PET-MAD-S 1.6 (machine-learned potential) run on Ca2AgAl7 [P-4m2] finished: B0 = 61 GPa
r2SCAN run on Ga2AlBP4 [I-42m, No. 121] finished: E_f = -0.47 eV/atom
PET-OMat-S (machine-learned potential) run on Mg2Hg3STe4 [R3m, No. 160] (remark: without LO-TO splitting) finished: maximum zone-center phonon frequency (no LO-TO splitting) = 260 cm-1
PBEsol run on KSc2NbO6 [R3, No. 146] (remark: doubtful) finished: effective mass of electrons = 3.04 m_e
r2SCAN run on Ga2AlNP2 [P3m1, No. 156] finished: volume = 17.1 Å³ per atom
r²SCAN+D3(BJ) run on PoCl [C2/m, No. 12] finished: mean nearest-neighbour distance of Po = 2.745 angstrom
PBEsol run on Cd8S6SeTe [R3m, No. 160], under uniaxial strain of +2% in the [0001] direction finished: strain energy = 2.124 meV atom⁻¹, tension-positive uniaxial stress = 1.323 GPa
r2SCAN run on Ag2HgGeSSe3 [Cm, No. 8], biaxial ε∥ = +0.5%, (001) plane finished: volume = 25.6 Å³ per atom
r²SCAN+rVV10 run on Pd2Se2IBr3 [Pm, No. 6] finished: lowest optical phonon frequency at Γ (imaginary shown as negative) = -68.53 cm-1
PBEsol run on Ru2PtNi [P4mm, No. 99] finished: elastic stiffness constant C13 = 214.5 GPa, elastic stiffness constant C33 = 409.4 GPa, elastic stiffness constant C44 = 175.7 GPa, unscreened plasma energy averaged over polarisation directions = 6.864 eV, basal-plane Drude plasma energy ħω_p = 7.357 eV, free-carrier plasma energy in the c direction = 5.754 eV
PBEsol run on BaLu2Se3 [P-3m1, No. 164] finished: density of states within about 0.2 eV of the Fermi energy = 0.416 states/eV per atom, GH = 35.74 GPa, E_VRH = 91.32 GPa, elastic stiffness constant C11 = 111.5 GPa, elastic stiffness constant C12 = 31.40 GPa, elastic stiffness constant C13 = 58.37 GPa
r2SCAN run on MgP [P-62m, No. 189] finished: density of states within about 0.4 eV of the Fermi energy = 0.179 states/eV per atom